Simulation summary

* reactant complex of the gas-phase ligand exchange TiH(N(CH3)2)2Cl + SiH4 → TiH2(N(CH3)2)2 + SiH3Cl, singlet: ωB97X-D3(BJ) S − S(separated reactants) at 298 K and 1 bar -115.4 J/(mol K), overall charge on the first reactant's atoms by Hirshfeld (stockholder) partitioning 0.02 e
* one Cd atom on free-standing monolayer 1T-PtSe2 with two Se vacancies, one in each face and as close as they can be, where it lands: r²SCAN+rVV10 (remark: this method missed its lab check) distance of the atom from the monolayer mid-plane 1.45 Å
* the product complex of the gas-phase ligand exchange TaH3(CH3O)2 + SiH4 → TaH4(CH3O) + SiH3OCH3, singlet: ωB97X-D3(BJ) S − S(separated reactants) at 298 K and 1 bar -141.0 J/(mol K), length of the extra tantalum-silicon bond connecting the two reaction partners 3.14 Å, Ta–Si Mayer BO (additional inter-reactant bond) 0.17, overall charge on the first reactant's atoms by Hirshfeld (stockholder) partitioning 0.03 e
* polar orthorhombic (Pca21) ZrO2 with Ga on 12.5% of the cation sites and compensating vacancies on 3.12% of the O sites, (111) film at +2% biaxial strain, one quasi-random Zr28Ga4O62 cell, lowest unconstrained path found for polarization reversal in 32 formula units: HSE06 on r²SCAN+rVV10 geometries (remark: not checked against measurements; the polar phase is strongly distorted) transition-state energy for polarization switching, relative to the initial polar state 66.8 meV per formula unit
* OH-terminated α-cristobalite SiO$_{2}$(101) bearing 4.9 single Si–OH groups per square nanometer, surface O atom (bonded to Si, and to V of the adsorbate; level with the adsorbate-free surface's top heavy atom) beside the adsorbed product of the step O-VOCl2* + H → O-VOCl* + HCl (earlier: VOCl3 binds at O-H and loses Cl as HCl), coverage 0.61 per nm²: r²SCAN+rVV10 (remark: the product may have lower forms) O–Si bond length 1.62 Å, O(surface)-V(adsorbate) bond distance 1.81 Å
* O vacancy in the vicinity of the a-SiO$_{2}$/a-HfO$_{2}$ interface, 1.3 Å into the amorphous HfO2 from interface 2, total charge +1, reaction: H in the O vacancy → the vacancy + H on a nearby anion: HSE06 (remark: one path at one site in one model; not checked against measurements) energy barrier from the initial state to the transition state 2.88 eV, E$_{a}$,rev 0.25 eV, reaction energy 2.63 eV
* a C dangling bond (backed by three C, a C on a Si site of the top layer) with added Br near the interface of SiO2 on the polar faces of 4H-SiC (model 4), 1.1 Å into the 4H-SiC from interface 1, the Si face, (0001), of 4H-SiC against SiO2: r2SCAN (remark: one site in one model; the site was built around H, so may be tight; a lower structure may be missing; its depth differs with its charge; not checked against measurements) energy gain on capture of a free Br atom (positive if bound) without change of the charge state 0 1.63 eV, binding energy with respect to free atomic bromine (positive when bound) for E$_{F}$ at the valence band edge of 4H-SiC 0.59 eV, energy gain on capture of a neutral Br atom from vacuum (Fermi level at the centre of the 4H-SiC gap, positive if exothermic) 1.63 eV, bromine binding energy referenced to the isolated atom in the n-type limit (Fermi energy at the CBM of 4H-SiC, positive if favorable) 1.63 eV
* amorphous oxide of In and Ga in the atomic ratio 2:1, O atom (bonded to 1 In and 2 Ga at 1.86 to 2.15 Å) (the lower in coupling of 2 such), defect-free, quenched sample 4: HSE06 on r²SCAN geometries (remark: such values missed their lab check; a learned potential made the glass) electric quadrupole coupling constant C_Q of the O-17 nucleus 6.02 MHz